Calculated properties

LiSr2Al(CN2)4 [C2/c, #15] was studied in r²SCAN, where its mean Bader basin volume V_Bader of Li equals 3.6 Å3, its mean Bader basin volume V_Bader of Sr equals 17.6 Å3, its mean Bader basin volume V_Bader of Al equals 3.9 Å3, its mean Bader basin volume V_Bader of C equals 7.0 Å3 and its mean Bader basin volume V_Bader of N equals 19.4 Å3.
TmPtGe2 [Immm] was studied in r²SCAN, where its mean Bader basin volume V_Bader of Tm equals 15.7 Å3, its mean Bader basin volume V_Bader of Pt equals 23.0 Å3 and its mean Bader basin volume V_Bader of Ge equals 18.4 Å3.
Within r2SCAN+U, Y2V2O7 [P-1, #2] is found to have a mean Bader basin volume V_Bader of Y of 13.2 Å3, a mean Bader basin volume V_Bader of V of 8.1 Å3 and a mean Bader basin volume V_Bader of O of 16.7 Å3.
BaSr3Mo4O12 [P4/nmm, #129] was studied in r2SCAN+U, where its mean Bader basin volume V_Bader of Ba equals 21.2 Å3, its mean Bader basin volume V_Bader of Sr equals 16.4 Å3, its mean Bader basin volume V_Bader of Mo equals 10.2 Å3 and its mean Bader basin volume V_Bader of O equals 12.7 Å3.
Hf2CuAl [P4/mmm] was studied in r²SCAN, where its mean Bader basin volume V_Bader of Hf equals 16.7 Å3, its mean Bader basin volume V_Bader of Cu equals 17.4 Å3 and its mean Bader basin volume V_Bader of Al equals 19.2 Å3.
ordered Ta0.5Nb0.5O2 [P2/c, #13] was studied in r²SCAN, where its mean Bader basin volume V_Bader of Ta equals 9.1 Å3, its mean Bader basin volume V_Bader of Nb equals 11.6 Å3 and its mean Bader basin volume V_Bader of O equals 12.5 Å3.
MgAu2Sn [Cmcm, #63] was studied in r²SCAN, where its mean Bader basin volume V_Bader of Mg equals 5.8 Å3, its mean Bader basin volume V_Bader of Au equals 26.0 Å3 and its mean Bader basin volume V_Bader of Sn equals 21.1 Å3.
Within r2SCAN+rVV10, RbLiAcCl5 [C2/c] is found to have a mean Bader basin volume V_Bader of Rb of 29.7 Å3, a mean Bader basin volume V_Bader of Li of 3.8 Å3, a mean Bader basin volume V_Bader of Ac of 24.6 Å3 and a mean Bader basin volume V_Bader of Cl of 38.8 Å3.